Task: estimate the r²SCAN result for a Ga atom (bonded to 4 O at 1.81 to 1.92 Å) (the 5th highest in coupling of 6 such) in gallium zinc oxide (amorphous, 1 Ga per 1 Zn) (defect-free, quenched sample 3) (remark: such values missed their lab check; a learned potential made the glass).
Answer: quadrupole coupling C_Q of ⁷¹Ga -16.4 MHz and field-gradient asymmetry η 0.64